With LAK on r²SCAN geometries, we obtain for a Ga atom (bonded to 3 O and 1 H; to 4 O without the defect; 1.69 Å from the defect) at an O vacancy holding one H (charge +1; as H on metal; the missing O was bonded to 3 Ga; nearest metals Ga at 1.7 Å, Ga at 1.8 Å, Ga at 2.6 Å, Ga at 3.3 Å and Ga at 3.4 Å) in amorphous GaZnO_x (Ga/Zn = 5/1) (remark: such values missed their lab check; a learned potential made the glass; includes a lasting rearrangement of the glass) a ⁷¹Ga NMR quadrupolar coupling parameter C_Q of -21.7 MHz.

Calculations on a Ga atom (bonded to 4 O; 3.05 Å from the defect) at an O vacancy with one H 3.2 Å away (charge -1; as H on metal; the missing O was bonded to 3 Ga; the metals nearest to the vacant site are Ga at 1.6 Å, In at 1.8 Å, Ga at 2.1 Å, Ga at 3.1 Å and Ga at 3.4 Å) in amorphous In-Ga oxide (In:Ga = 1:5) with LAK on r²SCAN geometries (remark: such values missed their lab check; a learned potential made the glass; metals trap two of the electrons, and in HSE06 such forms are almost never as stable as charge +1) yield a ⁷¹Ga NMR quadrupolar coupling parameter C_Q of -24.0 MHz.